Calculated properties

r²SCAN+rVV10 gives TeSeO (space group No. 4) a volume of 24.9 Å³ per atom.